Computed values

We ran BLYP on Ca4SbSe2Cl in I4/mmm and found that its atomic volume is 29 Å3/atom. When ZrSnSi2O8 in I-4 is calculated with DFT (PBEsol), the atomic volume is 10 Å3/atom. When Ti3NbFe in C2/m (at 8 GPa) is calculated with DFT (PBEsol), the mean density of states in a window of roughly ±0.2 eV centred on EF is 0.974 states/eV per atom. When montroydite (HgO) in Pnma is calculated with rev-vdW-DF2, the CBM effective mass is 1.10 m_e. We ran hybrid DFT (HSE06) on Zn2Al2N2SO in Pm and found that its calculated Eg is 2.1 eV. We ran DFT (r2SCAN) on CoNiSi2 in Pmc21 (+0.5% biaxial strain in the (001) plane) and found that its mean density of states in a window of roughly ±0.2 eV centred on EF is 0.312 states/eV per atom, its energy relative to the unstrained structure is 0.551 meV/atom and its average in-plane stress (tensile positive) is 1.453 GPa. We ran DFT (PBEsol) on Fe3Ni in P2/m (+2% [100] uniaxial strain) and found that its magnetic moment is 2.1 Bohr magnetons per atom. We ran HISS on UFe4Si4 in I4/m ((001)-plane biaxial strain: +1.2%) (remark: not the ground state) and found that its calculated Eg is 0.0 eV. When a nanosheet of B2NSb is calculated with DFT (r2SCAN), the lowest optical-branch frequency at the BZ center (negative for an imaginary mode) is 123.4 cm⁻¹. We ran DFT (r2SCAN) on V3Al in Pm-3n (+1.5% biaxial strain in the (001) plane, other dimensions held) and found that its calculated Eg is 0.0 eV. In the lab, unstrained V3Al (A15, Pm-3n) shows a band gap of 0 eV (a metal, no gap). When CdCu4O5 in I4/mmm is calculated with DFT (r2SCAN), the atomic volume is 10 Å3/atom. We ran r2SCAN+D3(BJ) on HfSnSe4 in P-3m1 (+2% (0001) biaxial strain, out-of-plane dimension fixed) and found that its energy relative to the unstrained structure is 8.950 meV/atom and its average in-plane stress (tensile positive) is 2.724 GPa. When Co4Pt5Cd in P4/mmm is calculated with DFT (LDA), the polycrystalline longitudinal sound velocity is 4.875 km s⁻¹, the shear sound speed (polycrystalline) is 2.532 km s⁻¹ and the elastic-constant Debye temperature TD is 356.1 K. We ran rVV10 on ordered Mo0.25W0.75S1.75Te0.25 in P3m1 and found that its Voigt–Reuss–Hill shear modulus is 37.03 GPa, its isotropic Young's modulus in the Voigt–Reuss–Hill (VRH) scheme is 91.37 GPa, its stiffness matrix element C11 is 207.9 GPa, its stiffness matrix element C12 is 48.15 GPa and its stiffness matrix element C13 is 13.17 GPa. We ran PET-OMat-S (machine-learned potential) on Rb2BaPb2Te4 in C2/m and found that its ΔEf is -0.9 eV per atom. When EuAg in Pnma is calculated with DFT (PBEsol), the magnetic moment is 3.6 Bohr magnetons per atom. We ran PBEsol+U on Sr3PbO4 in Pm-3m and found that its calculated min. direct gap is 1.486 eV. When Ti2Nb2IrCu in P4/mmm is calculated with PET-MAD-S 1.6 (machine-learned potential) (remark: without LO-TO splitting), the highest optical phonon frequency at Γ is 301 cm⁻¹. When Pb3ZnHg2Te6 in Cmmm is calculated with MACE-MPA-0 (machine-learned potential), the lowest optical-branch frequency at the BZ center (negative for an imaginary mode) is -97.68 cm⁻¹. We ran DFT (PBEsol) on In2BAl2N5 in I-4m2 and found that its CBM effective mass is 0.19 m_e. When PtCoO2 delafossite (-1.5% [0001] uniaxial strain) is calculated with DFT (r2SCAN), the atomic volume is 10 Å3/atom. When Ca2MgRu2 in Immm is calculated with DFT (LDA), the mean density of states in a window of roughly ±0.2 eV centred on EF is 0.356 states/eV per atom. We ran GAM on SrLaCu2Ge12 in I4/mmm ((100)-plane biaxial strain: -0.5%) and found that its mean density of states in a window of roughly ±0.4 eV centred on EF is 0.431 states/eV per atom. We ran hybrid DFT (HSE06) on Ca2PtO4 in Cmmm (at 3 GPa) (remark: doubtful) and found that its mh* (harmonic average over directions) is 1.652 m_e.